compound; symmetry; case; functional; volume change on inserting one Cu atom [Å^3]; change in total magnetic moment of the cell on adding one Cu atom [Bohr magnetons]
MgCdO2; R-3m; copper interstitial defect; DFT (r2SCAN); 23.9; 0.00